First-principles data

When a neutral antimony vacancy (VSb) (next to 1 Ga and 3 In) in In₂GaAlSb₄ in Pm (relative to the pure elements, supercell of 32 atoms) is calculated with GGA-PBE (remark: doubtful), the defect formation energy is 1.67 eV. When a freestanding sheet of WMoTe₄ in Pm (1L) is calculated with DFT-LDA, the density of electronic states g(E) within roughly 0.2 eV on either side of the Fermi level is 0.199 states/eV per atom.